F interstitial at the coincidence interface between tetragonal MoSi2(110) and Ta-terminated TaN(0001) (WC structure), Γ = 1/0.71 atoms/nm², 4:9 interface supercell, twisted by 0.1°, TaN lattice strained 2.8% and 2.5%
functional: r²SCAN
remark: this method missed its lab check; an idealized interface, with no sites tried inside the TaN; the host has moments that may be an artifact; the conductor would break within itself first
Rice-Wang change in the work of separation per solute atom (negative if embrittling) (solute on the TaN fracture surface): -3.63 eV
change in the work of separation per area (solute on the TaN fracture surface): -0.82 J/m²

C2H2 on Si-terminated Mo3Si(110)
functional: RPBE//rev-vdW-DF2
remark: the same calculation in rev-vdW-DF2 missed its lab check
adsorption energy (negative if bound): -1.65 eV
formation energy (against CH4(g) and H2(g)): 2.89 eV

a-Al2O3 with a surface OH coverage of 7.2 per nm², reaction Hf(NEtMe)4 → Hf(NEtMe)3* + NEtMe* (Hf(NEtMe)4 = tetrakis(ethylmethylamido)hafnium), A = 2.22 nm², P = 10 Pa
functional: transition-state theory on r²SCAN+rVV10
remark: this method missed its lab check on sticking probabilities; includes a surface proton's move; one patch of a glass that a learned potential made; the slab has a lower form; with estimated vibrations
log10 of the prefactor of the reaction from the adsorbed state in s⁻¹ (250 °C): 13.8
log10 of the rate constant of the reaction from the adsorbed state in s⁻¹ (250 °C): 3.6

ZrCu4Ag (space group F-43m)
functional: r²SCAN + Boltzmann transport with electron-phonon scattering
remark: this method missed its lab check
phonon-limited resistivity at 295 K: 31.2 μΩ cm
electron mean free path at 295 K, as ρλ over the phonon-limited resistivity: 3.72 nm

decomposition of surface-bound SiFI2 to SiI2* and F* on Ru/Si-terminated CsCl-type RuSi (110)
functional: rev-vdW-DF2
remark: this method missed its lab check
activation barrier from the adsorbed reactant: 1.35 eV

Zn in place of one Al atom in the top plane of the Al/Co-terminated CoAl(110) surface
functional: RPBE on rescaled rev-vdW-DF2 geometries
remark: the same calculation in rev-vdW-DF2 missed its lab check on pure metals
substitution energy (Zn taken from solid Zn, Al returned to solid Al): 0.90 eV
segregation energy (from the like site 4.1 Å deep, negative if this site is favored): -0.31 eV

Ru(0001) with an ordered (2×2) adlayer of hcp-site O at θ = 1/4, reaction Hf(NMe2)4 → Hf(NMe2)3* + NMe2* (dissociative adsorption), slab model with a 1.01 nm² lateral cell
functional: r²SCAN+rVV10
remark: crowded by its periodic images
Bader charge of the reacting Ru atom at the transition state: 0.24 e
Bader charge of the reacting Hf atom at the transition state: 2.37 e
Bader charge of the reacting N atom at the transition state: -1.06 e

gas-phase ligand-exchange TS for Al(C2H5)3 + AlH3 → AlH(C2H5)2 + AlH2(C2H5), step 2 of 2 on the singlet surface
functional: ωB97X-D3(BJ)
magnitude of the imaginary frequency: 257 cm-1
Al-Al distance (additional bond between the two reactants): 2.62 Å
Al-Al Mayer bond order (additional bond between the two reactants): 0.32
Al-H distance (additional bond between the two reactants): 2.49 Å
Al-H Mayer bond order (additional bond between the two reactants): 0.13
total Hirshfeld charge on the first reactant's atoms: 0.07 e

interstitial O2 molecule in amorphous In-Ga-Zn oxide (In:Ga:Zn = 1:3:6), relative to O2 gas with EF at the conduction band minimum, for a void-adjacent site whose q = 0 configuration is triplet O2 with neither O metal-bound
functional: r²SCAN
remark: a learned potential made the glass; not checked against measurements, and a related check on crystals missed; without dispersion; one site in one model
formation energy (charge 0): 0.03 eV
formation energy (charge -1): -0.13 eV
formation energy (charge -2): -0.62 eV

InGaZnO4 (IGZO) (space group P2/m, no. 10), N_i, ordered cation arrangement, most stable geometry at each charge q
functional: r²SCAN
remark: not checked against measurements
transition level above valence band (+2/0): 0.88 eV
pressure coefficient of the transition level's height above the valence band (+2/0): -18 meV/GPa
pressure coefficient of the transition level's depth below the conduction band (+2/0): 38 meV/GPa

monoclinic HfO2 (space group P21/c), In on Hf's site, charge -1, no free-carrier scattering, 1e20 defects/cm³, averaged over directions
functional: HSE06 (partly with r²SCAN force constants) + T-matrix and Boltzmann transport
remark: the same calculation in r2SCAN missed its lab check on dopants that give free carriers; the defect's scattering is probably a little low; the host's anharmonic force constants fit less well than usual
lattice thermal conductivity at 300 K (free paths limited by boundaries to 20 nm): 5.20 W/(m K)
lattice thermal conductivity at 300 K (free paths limited by boundaries to 100 nm): 8.04 W/(m K)
lattice thermal conductivity at 300 K (free paths limited by boundaries to 1000 nm): 11.1 W/(m K)

t-phase ZrO2 (space group P42/nmc) with 37.5 cation% Ce, cell and ions relaxed to zero stress, single Zr20Ce12O64 SQS cell
functional: r²SCAN
remark: the same calculation in r2SCAN+rVV10 missed its lab check; the tetragonal cell is distorted, and is tetragonal only on average
mean static permittivity (at fixed strain): 46.0
lowest principal static permittivity (at fixed strain): 27.2
middle principal static permittivity (at fixed strain): 52.0
highest principal static permittivity (at fixed strain): 58.7

α-cristobalite SiO2(101) surface with 4.9 single silanol groups per nm², band of the Si-O stretch of O bonded to Hf and Si (mixed with the Hf-O stretch of O bonded to Hf and Si; one mode per cell) at the reacting site after the step Hf-O-H* + ZrCl4 → Hf-O-ZrCl3* + HCl (earlier: HfCl4 binds at O-H and loses Cl as HCl, then H2O replaces the grafted group's Cl with OH, releasing HCl (three times)), computational cell 1.6 nm² in area
functional: rev-vdW-DF2
remark: such values missed their lab check in r2SCAN+rVV10; the product may have lower forms
harmonic wavenumber: 998 cm-1

gas-phase fragmentation of the NbF2⁻ anion to F⁻ and neutral NbF
functional: ωB97M-V//ωB97X-D3(BJ)
remark: not checked against measurements
dissociation energy at 0 K: 4.36 eV

splitting of adsorbed SiH2F into adsorbed SiHF and one hydrogen adatom on the silicon-terminated (10-11) plane of hexagonal MoSi2
functional: harmonic transition-state theory on RPBE//rev-vdW-DF2
log10 of the backward rate constant in s⁻¹ (300 °C, per site at unit coverages): 7.0

Si(100)-(2×1):Cl with one Cl per dimer atom, SiHCl3 adsorbed, A = 1.18 nm², P = 10 Pa
functional: transition-state theory on rev-vdW-DF2//r²SCAN+rVV10
remark: not checked against measurements
log10 of the equilibrium fractional coverage by the intact molecule, ignoring reactions (250 °C): -10.2